Calculated properties

RuTaSe4 [#31] was studied in r²SCAN+rVV10, where its calculated bandgap energy equals 0.00 eV.

Within r²SCAN+U shifted to the HSE06 gap, Mn2Ra3O8 [#166] is found to have a direct-transition absorption onset at α = 1 × 10⁴ cm⁻¹ of 3.54 eV, a calculated E_onset − Eg of 0.04 eV, a direct-transition absorption onset at α = 10 × 10⁴ cm⁻¹ of 3.81 eV, a direct absorption coefficient at 589 nm of 0.00 per μm and a maximum theoretical PV efficiency for a 0.5-micrometer-thick absorber (direct absorption only) of 1.1 %.

Within r²SCAN, Sc3CoIn3Sn2 [P-62m] is found to have a scandium 3d occupation number per atom of 1.9, a centre of gravity of the occupied Sc 3d states with respect to the Fermi energy of -1.91 eV, a cobalt 3d occupation number per atom of 7.9, a centre of gravity of the occupied Co 3d states with respect to the Fermi energy of -1.91 eV, an indium 5s occupation number per atom of 1.1 and a centre of gravity of the occupied In 5s states with respect to the Fermi energy of -6.42 eV.

Au6BaSb2 [#123] was studied in r²SCAN (remark: metallic, and in good metals electrons carry most of the heat), where its bulk/shear modulus ratio equals 8.34, its vl equals 2.50 km/s, its transverse sound velocity equals 0.80 km/s, its Debye-averaged speed of sound equals 0.92 km/s, its Debye characteristic temperature equals 95 K and its minimum lattice thermal conductivity equals 0.28 W/(m K).

Within r²SCAN+rVV10, ZrTeSe [#156] is found to have a Zr 4d projected DOS at the Fermi level (states/eV per Zr atom) of 0.13, a Te 5s projected DOS at the Fermi level (states/eV per Te atom) of 0.001, a Te 5p projected DOS at the Fermi level (states/eV per Te atom) of 0.023 and a Se 4p projected DOS at the Fermi level (states/eV per Se atom) of 0.030.

Within r²SCAN+rVV10, SnAs2Te4 [#63] is found to have an avg. Bader charge (Sn) of 0.66 e, an avg. Bader charge (As) of 0.20 e and an avg. Bader charge (Te) of -0.26 e.

Cs2PuCl6 [P-3m1] was studied in HSE, where its calculated bandgap energy equals 2.70 eV.

Within r²SCAN, PtSr8P2 [#12] is found to have an elastic stiffness constant C11 of 46.4 GPa, an elastic stiffness constant C12 of 22.1 GPa, an elastic stiffness constant C13 of 15.3 GPa, an elastic stiffness constant C22 of 34.9 GPa, an elastic stiffness constant C23 of 11.7 GPa and an elastic stiffness constant C33 of 46.4 GPa.

ThTlSe2Cl [#11] was studied in r²SCAN+rVV10, where its ΔEf equals -1.67 eV per atom.

GaY3Te6 [#36] was studied in r²SCAN+SOC, where its hole-band spin splitting equals 0.00 meV and its spin splitting ΔCB equals 4 meV.

Within r²SCAN+rVV10, SiN2H6F4 [#14] is found to have a Si-site Vzz of 0.70 ×10²¹ V/m², a quadrupole asymmetry parameter for silicon of 0.76, a N-site Vzz of -3.32 ×10²¹ V/m², a quadrupole asymmetry parameter for nitrogen of 0.09, an unsigned quadrupole coupling constant (QCC) of N of 1.64 MHz and a highest N NQR frequency of 1.27 MHz.

Cs2LaPuO6 [Fm-3m] was studied in r²SCAN shifted to the HSE06 gap, where its direct-transition absorption onset at α = 10 × 10⁴ cm⁻¹ equals 3.31 eV, its direct absorption coefficient at 589 nm equals 0.00 per μm and its maximum theoretical PV efficiency for a 0.5-micrometer-thick absorber (direct absorption only) equals 2.5 %.